Calculated properties

a-HfO$_{2}$ with a surface OH coverage of 6.7 per nm², reaction O-H* + Mo(NMe2)4 → O-Mo(NMe2)3* + HNMe2 (Mo(NMe2)4 = tetrakis(dimethylamido)molybdenum), 1.19 nm² periodic slab model
functional: optB88-vdW//r2SCAN+rVV10
remark: r2SCAN+rVV10 missed its lab check on barriers; a spin crossing wasn't calculated; its electronic state is in doubt; one patch of a glass that a learned potential made; the path was followed in a higher electronic state
apparent activation energy relative to the separated reactants: -1.20 eV

a-SiO$_{2}$ with a surface OH coverage of 4.1 per nm², reaction O-H* + NiCp2 → O-Ni(C5H5)* + CpH (NiCp2 = bis(cyclopentadienyl)nickel) at a full inhibitor layer of (dimethylamino)trimethylsilane (bound by SiMe3(NMe2) + H* → SiC3H9* + C2H7N; 2.8 per nm²), less one molecule per cell,, 1.45 nm² periodic slab model
functional: HSE06-D3(BJ)//r2SCAN+rVV10
remark: not checked against measurements; one patch of a glass that a learned potential made; the slab has a lower form
apparent activation energy relative to the separated reactants: 0.68 eV
barrier height measured from the adsorbed state: 1.44 eV
transition-state energy difference between the inhibited and uninhibited surfaces (inhibited − uninhibited, each at its best site): 0.54 eV
energy change of reaction from isolated reactants to adsorbed products: 0.23 eV
overall reaction energy, separated reactants to separated products: 0.63 eV

clean Ru(0001) surface, reaction Hf(NMe2)4 → Hf(NMe2)3* + NMe2* (Hf(NMe2)4 = tetrakis(dimethylamido)hafnium) at a full inhibitor layer of 1-hexene (bound by BuCHCH2 → C6H11* + ½ H2; 4.4 per nm²), 1.57 nm² periodic slab model
functional: optB88-vdW//r2SCAN+rVV10
remark: not checked against measurements; from a constrained structure, not a true saddle
apparent activation energy relative to the separated reactants: 3.57 eV
barrier height measured from the adsorbed state: 4.53 eV
transition-state energy difference between the inhibited and uninhibited surfaces (inhibited − uninhibited, each at its best site): 6.14 eV

TiN(111), with a full layer of O in the places of the next N, and H on one O in three, bis(ethylbenzene)molybdenum adsorbed, 1.62 nm² cell
functional: RPBE//r2SCAN+rVV10
remark: not checked against measurements
molecular E$_{ads}$, negative for exothermic adsorption: 0.31 eV